DFT results

Compound; Case; Method; Remark; Result
bare Ru(0001); "F atom (bonded to S, and to Ru of the surface; one of 2 alike) of intact adsorbed SF4, coverage 0.99 per nm²"; PBEsol ΔSCF on r2SCAN+rVV10 geometries; "not checked against measurements; at best metastable, as a reacted form is lower"; core-level F 1s binding-energy shift (relative to F bonded to S in gaseous SF4, F-S 1.66 Å, after adding the adsorbate-free surface's work function) -3.77 eV
reconstructed (001) facet of bare monoclinic HfO₂; one impact of a neutral 25 eV Ar atom, θi = 0°, b = 1.65 Å from O at −0.1 Å and 1.17 Å from O at −1.7 Å relative to the top, T_slab = 0 K, depth positive below the host's top atom and negative above; r2SCAN molecular dynamics; "the total energy wasn't well conserved; one trajectory, not a mean"; "gain in potential energy (at 1.2 fs) -0.02 eV; gain in potential energy (at 7.1 fs) 0.06 eV; gain in potential energy (at 13 fs) 0.66 eV; gain in potential energy (at 19 fs) 2.41 eV; gain in potential energy (at 25.2 fs) 3.89 eV; gain in potential energy (at 31.8 fs) 6.56 eV"